[DFT-PBEsol] Co1 In1 in P6/mmm, Zn dopant on an In site (site 2 of 2), substitution level 1/18: DOS within ~0.4 eV of EF = 1.079 states/eV per atom, spin polarisation near the Fermi level = -59.58 %, maximum local spin moment = 1.058 Bohr magnetons
[N12] Cu5 Mg1 in R32, neutral vacancy on the Cu sublattice (next to 10 Cu and 2 Mg), 24-atom host supercell: DOS within ~0.4 eV of EF = 0.313 states/eV per atom
[DFT-PBEsol] Co4 Fe4 Mn2 Pd1 Pt1 in C2/m: DOS within ~0.4 eV of EF = 0.889 states/eV per atom, spin polarisation near the Fermi level = -56.14 %, maximum local spin moment = 3.334 Bohr magnetons, mixing enthalpy with respect to Cmmm MnFe2PtCo2 and Cmmm MnFe2PdCo2 = -2.728 meV per atom
[r²SCAN+SOC] C1 P1 Ru2 Y1 in C2/c, Ca dopant on an Y site, substitution level 1/6: DOS within ~0.4 eV of EF = 0.370 states/eV per atom
[DFT (LDA)] PuGa3 in P63/mmc (remark: not the ground state): DOS within ~0.4 eV of EF = 1.823 states/eV per atom, spin polarisation near the Fermi level = 75.86 %, maximum local spin moment = 4.777 Bohr magnetons
[DFT-PBEsol] Mo1 O5 V1 in P4/n, Ge dopant on an O site (2-fold site), substitution level 1/20: DOS within ~0.4 eV of EF = 0.358 states/eV per atom, spin polarisation near the Fermi level = 35.97 %, net spin magnetisation per cell = 5.982 Bohr magnetons
[DFT-r2SCAN] C6 Hf2 Mo1 Ta5 in P1, neutral vacancy on the Ta sublattice (site 4 of 5), 28-atom host supercell: DOS within ~0.4 eV of EF = 0.308 states/eV per atom
[DFT-PBEsol] B2 Cr1 in P6_3/mmc, neutral vacancy on the Cr sublattice, 48-atom host supercell: DOS within ~0.4 eV of EF = 0.353 states/eV per atom
[HSE03] Mn1 Ru1 V6 in Amm2, neutral vanadium-on-Ru antisite defect, 32-atom host supercell: DOS within ~0.4 eV of EF = 0.849 states/eV per atom
[EV93] Ag2 In1 in P-6m2, neutral vacancy on the Ag sublattice (site 3 of 4), 48-atom host supercell (remark: doubtful): DOS within ~0.4 eV of EF = 0.254 states/eV per atom
[DFT-r2SCAN] Ti2AlC MAX phase, Pt dopant on a Ti site, with 6.25% platinum: DOS within ~0.4 eV of EF = 0.439 states/eV per atom
[r²SCAN+SOC] Hf3Ta3NbC7 in P1, B substituting for C (site 4 of 7), 1 in 14: DOS within ~0.4 eV of EF = 0.251 states/eV per atom
[DFT-PBEsol] Al1 Ga3 N3 P1 in P3m1, neutral Al-on-Ga antisite defect (site 2 of 6), 48-atom host supercell: DOS within ~0.4 eV of EF = 0.068 states/eV per atom
[r²SCAN+rVV10] As1 S3 Sc4 in I4/mmm, neutral vacancy on the Sc sublattice (next to 1 As and 5 S), 32-atom host supercell: DOS within ~0.4 eV of EF = 0.407 states/eV per atom
[DFT-PBEsol] Mg2RuPt9 in P4/mmm, neutral B interstitial, 24-atom cell: DOS within ~0.4 eV of EF = 0.868 states/eV per atom
[HSE12s] Heusler TaCo2Al, Ir dopant on a Co site, substitution level 1/16: DOS within ~0.4 eV of EF = 0.281 states/eV per atom, spin polarisation near the Fermi level = -17.10 %, net spin magnetisation per cell = 19.81 Bohr magnetons, maximum local spin moment = 1.792 Bohr magnetons
[HSEsol] N3 Nb2 Ta1 in P-3m1: DOS within ~0.4 eV of EF = 0.139 states/eV per atom
[r²SCAN+rVV10] Mn2 Pt9 Sn1 in P4/mmm: DOS within ~0.4 eV of EF = 0.646 states/eV per atom, spin polarisation near the Fermi level = 18.95 %, maximum local spin moment = 4.145 Bohr magnetons
[DFT (LDA)] L12 AuCu3 in Pm-3m, Ni substituting for Au, 1 in 8: DOS within ~0.4 eV of EF = 0.295 states/eV per atom
[DFT (LDA)] In2GaSb3 in C2/m, Cd substituting for Ga, 1 in 4: DOS within ~0.4 eV of EF = 0.392 states/eV per atom
[DFT-r2SCAN] Fe1 Pd7 in Fm-3m, neutral vacancy on the Pd sublattice (next to 12 Pd), 32-atom host supercell: DOS within ~0.4 eV of EF = 0.984 states/eV per atom, spin polarisation near the Fermi level = -44.98 %, net spin magnetisation per cell = 23.91 Bohr magnetons, maximum local spin moment = 3.626 Bohr magnetons
[DFT-PBEsol] C6 Mo1 Si2 Ta3 in P3m1: DOS within ~0.4 eV of EF = 0.388 states/eV per atom
[DFT-r2SCAN] rhombohedral Ni3C, F dopant on a C site, substitution level 1/8 (remark: doubtful: the average over energy may be far from the value at the Fermi level itself, and can even change the other way): DOS within ~0.4 eV of EF = 0.658 states/eV per atom
[DFT-PBEsol] Ba1 Co1 F6 in R-3m, neutral vacancy on the Ba sublattice, 32-atom host supercell: DOS within ~0.4 eV of EF = 0.522 states/eV per atom, spin polarisation near the Fermi level = -97.76 %, net spin magnetisation per cell = 6 Bohr magnetons, maximum local spin moment = 1.040 Bohr magnetons
[DFT-r2SCAN] Mo13 Nb3 in Pm-3m, Re dopant on a Mo site (site 3 of 4), substitution level 1/26: DOS within ~0.4 eV of EF = 0.472 states/eV per atom
[DFT-PBEsol] N1 Ti1 V2 in P4/nmm, neutral vanadium-on-Ti antisite defect, 32-atom host supercell: DOS within ~0.4 eV of EF = 0.803 states/eV per atom
[DFT-r2SCAN] Pd2 Si1 Y1 in P6_3/mmc: DOS within ~0.4 eV of EF = 0.474 states/eV per atom
[GAM] Al1 O4 W1 in Cmmm, Ag dopant on a W site, substitution level 1/4 (remark: doubtful: a missing or small moment may come from starting with too little spin, or none): DOS within ~0.4 eV of EF = 0.063 states/eV per atom
[r²SCAN+D3(BJ)+SOC] Ca1 Ir1 Pt1 Si2 in P4/nmm, neutral Si interstitial, 30-atom host supercell: DOS within ~0.4 eV of EF = 0.296 states/eV per atom
[DFT-r2SCAN] Ag2 Pd3 Sr1 in P6/mmm: DOS within ~0.4 eV of EF = 0.355 states/eV per atom
[r²SCAN+SOC] As2 In4 N1 P1 in P-42m, Si dopant on an As site, substitution level 1/8: DOS within ~0.4 eV of EF = 0.188 states/eV per atom
[DFT-PBEsol] Ga2Al3N3P2 in R3m, Si substituting for P (next to 1 Al and 3 Ga), 1 in 8: DOS within ~0.4 eV of EF = 0.136 states/eV per atom